Simulation summary

Zr7C3N4 (C2/m, No. 12), neutral Zr vacancy (VZr) (site 1 of 4), vs. pure elements, 42 atoms/cell
functional: hybrid DFT (HSE06)
remark: doubtful: it includes the strain energy of another functional's geometry
ΔE_f: 6.3 eV

(1 0 0)-oriented Hg3BeS4 surface (I-42m, No. 121), 5.6 Å thick film
functional: hybrid DFT (HSE06)
VBM depth below vacuum: 6.8 eV

(1 0 0)-oriented ZrCu2S3 surface (C2/m, No. 12), 9.1 Å thick film
functional: HISS
VBM depth below vacuum: 6.0 eV

(1 1 0)-oriented In3PdSc4 surface (P4/mmm, No. 123), 4.6 Å thick film
functional: HSEsol
DOS near E_F (about ±0.2 eV): 0.640 states/eV per atom

Nb3MoRu (C2/c), W substituting for Mo, 1 in 6
functional: DFT (r2SCAN)
unit-cell edge length a: 4.527 Å
unit-cell parameter b: 16.21 Å
lattice constant c: 4.519 Å
mean dopant-site bond length (CN = 8): 2.767 Å
ΔV_atom/V_atom: 0.074 %

Ag2Ca3Ba2 (C2/m, No. 12)
functional: rev-vdW-DF2
remark: doubtful: it relaxed to a cell whose proportions differ from the given one's by over 8%
formation energy: -0.2 eV/atom

NpSe (Fm-3m, No. 225)
functional: DFT-PBEsol
cell volume per atom: 23 Å^3/atom

TiVMo2N4 (P3m1), Mn substituting for V, 1 in 4
functional: hybrid DFT (HSE06)
remark: doubtful: it includes the strain energy of another functional's geometry
energy of substitution: 2.4 eV